First-principles data

hybrid DFT (HSE06) run on PoO2 (space group P-3m1) finished: calculated energy band gap = 1.2 eV
DFT (r2SCAN) run on CuCs3F5 (space group C2/c, #15) finished: mass per unit volume = 4.55 g/cc, ΔE vs. competing phases = 93 meV/atom, cohesive energy Ec = 3.67 eV per atom
DFT (PBE) run on PtPdSi (space group P-62m, #189) finished: formation energy per atom = -0.7 eV per atom
r²SCAN+U run on Mg2CrRuO6 (space group R3) finished: volume = 10 Å³/atom
DFT (r2SCAN) run on HgMgBaAs2 (space group I-4m2, #119) finished: volume = 26 Å³/atom
r²SCAN+U run on CaNiSe2O6 (space group C2/c, #15) finished: mass per unit volume = 3.96 g/cc
DFT (r2SCAN) run on CdBaOS (space group Pnma, #62) finished: net spin moment = 0.0 μB per atom
DFT (r2SCAN) run on Zr2MnOs (space group Fm-3m) finished: volume = 18 Å³/atom
DFT (r2SCAN) run on AlIrS3 (space group R3c) finished: net spin moment = 0.0 μB per atom
r²SCAN+U run on Pd2MnF6 (space group Aea2, #41) finished: energy of the lowest non-ferromagnetic order relative to the ferromagnetic state = -71 meV per magnetic atom
hybrid DFT (HSE06) run on ScLiRb2Sb2 (space group P-4m2, #115) finished: calculated smallest valence-to-conduction band separation at the same k-point = 2.17 eV
r²SCAN+D4 run on HgCN2 (space group P21/c) finished: mass per unit volume = 6.54 g/cc, ΔE vs. competing phases = 435 meV/atom
r²SCAN+rVV10 run on Ga4Hg3Se9 (space group P1, #1) finished: volume = 26 Å³/atom
DFT (r2SCAN) run on LaCrSe3 (space group Cmcm) finished: site magnetic moment (max.) = 2.94 μB, saturation magnetic polarisation Js = 0.30 T, energy of the lowest non-ferromagnetic order relative to the ferromagnetic state = 2.7 meV per magnetic atom
DFT (r2SCAN) run on CoFeP (space group P-62m, #189) finished: mass per unit volume = 7.50 g/cc, ΔE vs. competing phases = 15 meV/atom, cohesive energy Ec = 4.68 eV per atom, electronic density of states at the Fermi level N(EF) = 0.46 per eV per atom
r²SCAN+U run on TiNiCu2O4 (space group P2/m, #10) finished: modulus of rigidity = 53 GPa, Young's modulus = 142 GPa
DFT (PBE) run on TaLaSiO6 (space group P-1, #2), non-spin-polarized finished: mass per unit volume = 6.08 g/cc, cohesive energy Ec = 7.03 eV per atom
DFT (r2SCAN) run on Ti3NiTe6 (space group P-31c, #163), non-spin-polarized finished: mass per unit volume = 6.63 g/cc, cohesive energy Ec = 3.93 eV per atom, electronic density of states at the Fermi level N(EF) = 0.524 per eV per atom
hybrid DFT (HSE06) run on half-Heusler lithium zinc antimonide finished: net spin moment = 0.0 μB per atom
r²SCAN+rVV10 run on TiK2At2I4 (space group P4/mnc, #128) finished: volume = 39 Å³/atom
DFT (r2SCAN) run on Ba2NiWO6 (barium nickel tungstate) (space group R-3m, #166) finished: net spin moment = 0.2 μB per atom
r²SCAN+rVV10 run on Co2Mn2TeSe3 (space group P-3m1) finished: mass per unit volume = 6.69 g/cc, ΔE vs. competing phases = 138 meV/atom, cohesive energy Ec = 3.88 eV per atom, electronic density of states at the Fermi level N(EF) = 0.32 per eV per atom
DFT (r2SCAN) run on PtGeSe (space group Pca21, #29) finished: net spin moment = 0.0 μB per atom
PBEsol+DMFT at 600 K with a fixed double counting, paramagnetic run on Ni8La (space group R-3m, #166), double counting: fixed, kelvin: 600 finished: DMFT spectral gap in the paramagnetic state = 0.0 eV, mass enhancement m*/m from DFT+DMFT = 2.2, DMFT-calculated electronic heat capacity coefficient per f.u. = 75.3 mJ/(mol K²), largest long-time local moment (z component, paramagnetic DMFT) = 0.6 μB, max. local √⟨m_z²⟩ (DMFT) = 1.05 μB